| compound | space group | system | method | remark | result |
|---|---|---|---|---|---|
| hydroxylated (101) face of α-cristobalite SiO2 with 4.9 OH nm⁻² present as single silanols | - | band of the bend of OH bonded to Si (the 3rd highest in wavenumber of 3 such; 3 modes per cell) at the reacting site after the step O-H* + Si(nPr)(OMe)3 → O-Si(nPr)(OMe)2* + MeOH, 1.6 nm² surface cell | PBEsol | not checked against measurements; the product may have lower forms | infrared intensity per cell for polarization perpendicular to the surface 51 km/mol |
| (-111) face of bare monoclinic ZrO2 | - | ordered monolayer of the carboxylic acid C9H18O2 (R-COOH → RCOO* + H*, R = octyl, H* on a surface anion), 2.25 molecules/nm², 1 per cell | BEEF-vdW on rev-vdW-DF2 geometries | not checked against measurements | monolayer formation energy per molecule from the uncoated substrate and the vapor (negative values favorable) -2.27 eV |
| the gas-phase protolysis ScCl3 + CH3OH → Sc(CH3O)Cl2 + HCl | - | - | collision-limit rate theory on PBE0-D3(BJ)//ωB97X-D3(BJ) | the same calculation in ωB97M-V missed its lab check on rates; no saddle was found, and the real rate may be far lower; the pair may be trapped as a complex | base-10 logarithm of an upper limit to the limiting high-pressure rate constant k_∞ in cm³ molecule⁻¹ s⁻¹ at 100 °C -10.8; base-10 logarithm of an upper limit to the limiting high-pressure rate constant k_∞ in cm³ molecule⁻¹ s⁻¹ at 200 °C -10.4; base-10 logarithm of an upper limit to the limiting high-pressure rate constant k_∞ in cm³ molecule⁻¹ s⁻¹ at 300 °C -10.2; base-10 logarithm of an upper limit to the limiting high-pressure rate constant k_∞ in cm³ molecule⁻¹ s⁻¹ at 400 °C -10.0 |
| bixbyite yttrium sesquioxide | - | P substituting for Y (P(Y)), 24d Wyckoff site with 6 oxygen neighbors, average site–O distance 2.28 Å | r²SCAN with HSE06 band edges | the host's gap may be too narrow | (0/2+) CTL above the VBM 3.71 eV; (0/2+) CTL below the CBM 1.94 eV |
| low-density a-InGaZnO4 model with ρ = 4.75 g·cm⁻³ | - | O atom (neighbours Zn at 1.90 Å (which has 4 O), In at 2.07 Å (4 O), In at 2.15 Å (5 O); 2.91 Å from the defect) at an O vacancy holding two H (charge 0; as two H on metals; the missing O was bonded to 2 In and 1 Ga; nearest metals Ga at 1.9 Å, In at 2.3 Å, In at 2.3 Å, In at 3.5 Å and Zn at 4.0 Å) | LAK ΔSCF on r²SCAN geometries | not checked against measurements; a learned potential made the glass | ΔBE(O 1s) relative to the O mean in the defect-free film -0.26 eV |
| wurtzite AlN with Lu on 16.7% of the cation sites | - | (0001) film at -2% biaxial strain, one quasi-random Al40Lu8N48 cell | PBEsol | not checked against measurements | lattice constant a 3.150 Å; unit-cell edge c 5.136 Å |
| monoclinic hafnium zirconate (HfZrO4) | Pc, #7 | Si–vacancy defect pair (Si(Hf)–Va(O)), polar orthorhombic phase, Hf and Zr in alternate (001) planes, charge +2, on the O site with 2 Hf at 2.04 to 2.14 Å and 1 Zr at 2.17 Å, atom: Hf with 6 O at 2.05 to 2.17 Å, 2.3 Å from the defect | r²SCAN ΔSCF | such values missed their lab check, which had only other elements; the frozen core may make Hf's shifts 10 to 20% too large | E_B(Hf 4f) − E_B(Hf 4f, perfect crystal) 0.47 eV; Hf 4f initial-state CLS vs. defect-free bulk 0.47 eV; final-state relaxation contribution to the Hf 4f BE shift from the perfect-lattice value 0.00 eV |
| pair of neighboring O vacancies in the same atomic plane of a freestanding SnO monolayer | - | - | rev-vdW-DF2 | such values missed their lab check | (2-/-) CTL above the VBM 2.85 eV; (2-/-) CTL below the CBM 0.20 eV; position of the -1/-2 defect transition level relative to E_vac -2.73 eV |
| Si-H cleavage reaction between the OH⁻ anion and SiGe in aqueous media (cluster model: Si(GeH3)(SiH3)2-H) | - | 3 added explicit waters, c(etchant) = 1 mol/L, along the associative path | PBE0-D3(BJ)/SMD//B3LYP-D4 | this method missed its lab check | ΔG of the reactant complex vs. separated reactants (25 °C) 31.2 kJ/mol; ΔG_TS1 relative to the sum of the isolated reactants (Si–O bond making, T = 25 °C) 58.0 kJ/mol; Gibbs free energy of the intermediate (adduct) relative to the separated reactants at 25 °C 29.4 kJ/mol; relative Gibbs energy of TS2 (Si-H cleavage and H transfer, 25 °C, separated reactants = 0) 79.7 kJ/mol; relative Gibbs energy of the post-reaction complex (25 °C, separated reactants as zero) -44.1 kJ/mol |
| H3O⁺-assisted cleavage of the Si-O bond in the HSQ model cluster SiH(OSiH3)2-OSiH3 by aqueous HF | - | explicit solvation by 3 extra waters, 1 molar etchant in preassociated form, associative channel, distinct from the lowest channel identified | ωB97M-V/C-PCM//B3LYP-D4 | this method missed its lab check | ΔG‡(25 °C, largest rise from reactants or any earlier minimum) 84.9 kJ/mol |
| Al(CH3CH(CH2)CH3)2(CH3O) adsorbed on Al-terminated Al3Ta(110) | - | - | detailed balance with unit sticking on RPBE//rev-vdW-DF2 | the same calculation in rev-vdW-DF2 missed its lab check on binding energies; a bond is so stretched that an adsorbate may be little more than its pieces; some starts fell apart, so it may be short-lived | log10 of the thermal desorption rate constant k_des in s⁻¹ at 200 °C 11.8; log10 of the thermal desorption rate constant k_des in s⁻¹ at 300 °C 13.1; log10 of the thermal desorption rate constant k_des in s⁻¹ at 400 °C 13.9 |
| W(110) (clean surface) | - | (cyclopentadienyl)tris(dimethylamido)hafnium adsorbed on a full inhibitor layer of bis(dimethylamino)dimethylsilane (bound by SiMe2(NMe2)2 → SiC4H12N* + C2H6N*; 1.3 per nm²), less one molecule per cell,, surface cell area 1.48 nm² | r²SCAN+rVV10 | not checked against measurements | adsorption energy of the intact molecule, negative when bound -2.18 eV |
| decomposition of adsorbed Mo(CH2CHCH2)4 to adsorbed Mo(CH2CHCH2)3 and adsorbed CH2CHCH2 on the Mo(110) surface | - | - | harmonic transition-state theory on rev-vdW-DF2 | this method missed its lab check on barriers | log10 k_fwd (s⁻¹) at 200 °C 5.3; log10 k_fwd (s⁻¹) at 300 °C 6.6; log10 k_fwd (s⁻¹) at 400 °C 7.6; log10 of the reverse rate coefficient in s⁻¹ per surface site at 300 °C, for unit coverages of the reacting species -32.1; log10 of the reaction probability per incident gas molecule at 300 °C 0.0 |
| indium monophosphide (InP) | - | B substituting for P (B(P)) | r²SCAN+rVV10 | - | Q_Bader(B), q = -1 -0.77 e; Q_Bader(B), q = -2 -0.80 e |
| O vacancy holding one H in amorphous In-Ga oxide (In:Ga = 1:1) | - | defect charge 0, H bridging two Ga at 1.61 and 2.00 Å, H to nearest O 2.53 Å | r2SCAN | a learned potential made the glass | Bader charge of the hydrogen atom -0.48 e |
| GaN (P63mc) with Si on 2.78% of the Ga sites (1.2×10²¹ cm⁻³) | - | periodic array of neutral dopants, at the undoped r2SCAN lattice, no spin-orbit coupling | LAK on r²SCAN geometries | not checked against measurements | scattering potential of the dopant for conduction electrons (product of cell volume and r.m.s. matrix element, wave vector change 0.61 Å⁻¹, 1.21 eV from the band edge) 27 eV Å³ |
| otherwise clean Si(001)-2×1 | - | reaction Ga(C2H5)2* → GaC2H5* + H* + C2H4(g) (β-hydride elimination; the group's β H atom goes to a surface Si atom that is three or more bonds from its site) at the two atoms of one dimer (Si-Ga(C2H5)2 and Si-H), 2.36 nm² cell | RPBE//r²SCAN+rVV10 | not checked against measurements; the surface rearranged as it relaxed | desorption energy of the volatile product 0.01 eV |
| NH2N/β-Mo2N(001) (mixed Mo/N termination) | - | - | r²SCAN+rVV10//rev-vdW-DF2 | the same calculation in rev-vdW-DF2 missed its lab check | formation energy w.r.t. NH3(g) + H2(g) 0.41 eV |
| N_O defect in a-Ga-Zn-O (Ga/Zn = 1/5) | - | O site, originally CN = 4 with r(O–Zn) = 1.85, 1.94, 2.02, 2.44 Å | HSE06 | a learned potential made the glass; not checked against measurements, and a related check on crystals missed; a single hole may be bound too weakly; one site in one model; includes a lasting rearrangement of the glass | effective correlation energy U_eff -0.03 eV |
| Ga2O3 with an amorphous structure | - | Ga atom (neighbours O at 1.87, 1.91, 1.91 and 2.00 Å; H at 1.74 Å; nearest metal Ga at 2.86 Å; 1.74 Å from the defect) at an O vacancy holding one H (charge +1; as H on metal; the missing O was bonded to 3 Ga; nearest metals Ga at 1.8 Å, Ga at 1.9 Å, Ga at 2.4 Å, Ga at 3.3 Å and Ga at 3.6 Å) | r2SCAN | such values missed their lab check; a learned potential made the glass; the sign means little, as η is near 1 | ⁷¹Ga C_Q 16.6 MHz; quadrupolar asymmetry 0.92 |
| F adatom on clean Ru(0001) | - | adsorbate surface density 0.99 × 10¹⁸ m⁻² | r²SCAN+rVV10 | - | surface preparation energy (distortion to the adsorption geometry) 0.03 eV; interaction energy of adsorbate and substrate frozen in their adsorbed geometries -4.23 eV; non-local dispersion part of the adsorption energy -0.09 eV; zero-point energy change upon adsorption (ΔZPE) 0.04 eV; highest normal-mode wavenumber of the adsorbate in the harmonic approximation 382 cm^-1 |
| antiparallel-stacked SnS2 bilayer in the AbC AcB configuration | - | anion sites in capitals, lowest plane first, at a biaxial strain of +4% | rev-vdW-DF2 | not checked against measurements | valence band edge E_v relative to the vacuum above the top surface -6.851 eV; CBM energy referenced to the top-surface vacuum level -5.701 eV |
| gas-phase ion-pair formation e⁻ + PH2(SiMe3) → PH(SiMe3)⁺ (rearranged) + H⁻ + e⁻ | - | - | ωB97M-V//ωB97X-D3(BJ) | not checked against measurements | 0 K thermochemical threshold energy 9.78 eV |
| an isolated pair of neutral F and Y atoms | - | lowest electronic state found, spin-unrestricted | scalar-relativistic ωB97M-V | unlike r2SCAN's | net unpaired electron count at an internuclear distance of 0.3 Å 2; net unpaired electron count at an internuclear distance of 0.35 Å 2; net unpaired electron count at an internuclear distance of 0.4 Å 2; net unpaired electron count at an internuclear distance of 0.45 Å 2; net unpaired electron count at an internuclear distance of 0.5 Å 2; net unpaired electron count at an internuclear distance of 0.6 Å 2 |
| second transition state in the aqueous cleavage of the Si-Si bond of Si(SiH3)(OH)2-SiH3 (a cluster model of silicon) by water (helped by ethylenediamine) | - | 3 further explicit waters, etchant at 1 mol/L, associative path; at this point: Si-Si breaks | ωB97M-V/SMD//B3LYP-D4 | - | Si-Si Wiberg bond order (bond to the leaving group) 0.38; IAO charge on the central Si atom 1.39 e; IAO partial charge of the leaving silicon atom -0.14 e |
| Si substituting for Ir at the Σ3 (111)[1-10] symmetric tilt grain boundary in CsCl-type IrAl | - | one solute atom per 0.62 nm² | r2SCAN | not checked against measurements | minimum segregation energy over all sites, relative to a substitutional site in bulk IrAl (negative if bound) -2.45 eV |
| wurtzite GaN with Zr on 6.25% of the cation sites and compensating vacancies on 2.08% of the cation sites | - | stress-free, one quasi-random Ga44Zr3N48 cell, single domain | LDA | the same calculation in r2SCAN+rVV10 missed its lab check | piezoelectric coefficient d33 3.8 pm/V; piezoelectric coefficient d31 -1.8 pm/V; piezoelectric coefficient d15 -3.9 pm/V; substrate-clamped piezoelectric response d33,f along c 2.77 pm/V |
| P42/nmc-phase ZrO2 with 3.12% Al and 3.12% Y cation substitution, compensated by vacancies on 1.56% of the O sites | - | zero stress, one Zr30AlYO63 special quasirandom structure (SQS) | HSE06 | the same calculation in r2SCAN+rVV10 missed its lab check | mean static dielectric constant at fixed strain 45.5; lowest principal static dielectric constant at constant strain 19.7; second-largest principal static permittivity at constant strain 54.0; greatest principal value of the static relative permittivity tensor at zero strain change 62.6 |
| bare RuAl(110) | - | F atom (in F3Si; bonded to Si, and to Ru of the surface) of reacted SiF4 (split into F3Si (on Ru) and F (on Al and Ru)), coverage 1.00 per nm² | r²SCAN+rVV10 | other products may be lower | interatomic distance between bonded F and Si atoms 1.66 Å; F–Ru bond length to the surface 2.39 Å; z coordinate relative to the highest non-hydrogen atom of the slab without adsorbate 2.4 Å |
| bare Cu(111) slab | - | Cl atom (in ClZn; bonded to Zn) of reacted ZnCl2 (split into ClZn (on Cu) and Cl (on Cu)), adsorbed at a surface density of 1.14 × 10¹⁴ per cm² | PBEsol ΔSCF on r²SCAN+rVV10 geometries | its lab check passed, but had no case like this; other products may be lower; a charge-transfer final state, so the main line may lie higher | Cl 2p3/2 core-electron binding energy (CEBE) from E_F on a scale anchored to one measured line 197.75 eV |
| Al(N(CH3)2)(CH3)2 adsorbed on Al/Sc-terminated Al3Sc(111) | - | - | rev-vdW-DF2 | - | length of the C–N bond in the adsorbed state 1.48 Å |
| zircon-type hafnium(IV) silicate | - | vacant Si site (Va(Si)), charge -2, spin 1, about C2 symmetry, nucleus: Si with 4 O at 1.62 to 1.63 Å, 3.73 Å from the atom with the most spin, mean of 2 alike | HSE06 | this charge is never the stable one | atomic spin population (Voronoi partitioning) 0.009 electrons; spin-up minus spin-down s occupation in the atom's PAW sphere 0.003 electrons; spin-up minus spin-down p occupation in the atom's PAW sphere 0.006 electrons; d-orbital spin population in the atom's PAW sphere 0.003 electrons |